Computed values

Task: estimate the r²SCAN+D3(BJ) result for C6H11NO2 [Pna21] (at 4 GPa) (remark: doubtful).
Answer: hole mass (harmonic mean over directions) 1.722 m_e

Q: What does r2SCAN give for cotunnite-type CdF2 (remark: doubtful)?
A: The hole mass (harmonic mean over directions) is 5.362 m_e.

Task: estimate the OFR2 result for K2PbMo2O8 [R-3m, no. 166].
Answer: hole mass (harmonic mean over directions) 1.035 m_e

Q: What does LDA give for ordered Ba0.5Sr0.5Cl2 [P4/mmm, no. 123] (remark: doubtful)?
A: The hole mass (harmonic mean over directions) is 1.117 m_e.

Q: What does r2SCAN give for ordered Sc2Te0.5Se2.5 [C2, no. 5] (+3.6% [100] uniaxial strain, lateral dimensions fixed)?
A: The hole mass (harmonic mean over directions) is 0.395 m_e, the energy relative to the unstrained cell is 9.900 meV/atom and the uniaxial stress, positive in tension is 3.505 GPa.

Q: What does LAK give for Na2SiAsP [Ima2]?
A: The hole mass (harmonic mean over directions) is 1.212 m_e.

Task: estimate the mBEEF result for GaCuS2 [R-3m].
Answer: hole mass (harmonic mean over directions) 0.684 m_e
Experimentally, GaCuS2 (phase not stated) has a hole mass of 0.69 m_e (average).

Q: What does LDA+U+SOC give for ZnAlNO [Pmc21, no. 26] (remark: doubtful)?
A: The hole mass (harmonic mean over directions) is 1.174 m_e.

Q: What does r2SCAN give for Ba2La2Cu2Se3S3 [Pm] (+4.5% biaxial strain in the (001) plane) (remark: doubtful)?
A: The hole mass (harmonic mean over directions) is 2.217 m_e.

Task: estimate the r2SCAN result for wurtzite AlN.
Answer: hole mass (harmonic mean over directions) 0.701 m_e

Q: What does PBEsol give for HfWO5 [C2/m, no. 12] (-0.5% [001] uniaxial strain) (remark: doubtful)?
A: The hole mass (harmonic mean over directions) is 2.252 m_e.

Task: estimate the r2SCAN result for CdZn7S7Se [P3m1, no. 156].
Answer: hole mass (harmonic mean over directions) 0.502 m_e and median energy of the optical transitions 6.584 eV

Task: estimate the r²SCAN+D3(BJ) result for C8H16N2O8S2 [P-1] (-0.5% uniaxial strain along [001]) (remark: doubtful).
Answer: hole mass (harmonic mean over directions) 6.833 m_e

Q: What does WC give for InB6As7 [R3, no. 146]?
A: The hole mass (harmonic mean over directions) is 0.241 m_e.

Q: What does PBEsol give for Ag2CdGeS3Te [Pc, no. 7]?
A: The hole mass (harmonic mean over directions) is 0.285 m_e and the energy relative to the Cm order is 0.508 meV/atom.

Q: What does optB86b-vdW give for C22H2F10O2S3 [P-1] (remark: doubtful)?
A: The hole mass (harmonic mean over directions) is 5.334 m_e.